{"formula": "F/SiO2(0001) (α-quartz, F coverage 9.7 nm⁻²)", "case": "etch step (*O)SiF3 + HF(g) + HF(g) → *OH + HF(g) + SiF4(g) (HF breaking the last Si-O back bond, with a second HF as the proton's relay; once the site has reacted with 1 HF), 1.44 nm² cell", "xc": "HSE06-D3(BJ)//r2SCAN+rVV10 with a CCSD(T) cluster correction", "remark": "not checked against measurements", "reaction energy (from the separated reactants to the separated products) [eV]": -0.09, "reaction energy (from the separated reactants to the adsorbed products, before desorption) [eV]": -0.83, "desorption energy of both gaseous products [eV]": 0.73}
{"formula": "the reaction cyclo[C(CHCH2)CHCHCHCH]* → cyclo[C(CHCH)CHCHCHCH]* + H* on Ru(10-11)", "xc": "optB88-vdW//rev-vdW-DF2", "remark": "not checked against measurements", "reaction energy (each species adsorbed separately) [eV]": -0.18}
{"formula": "loss of one Cl atom from adsorbed SiH3Cl to the Mo(110) surface, leaving SiH3* and Cl*", "xc": "optB88-vdW//rev-vdW-DF2", "remark": "not checked against measurements", "reaction energy (each species adsorbed separately) [eV]": -1.00}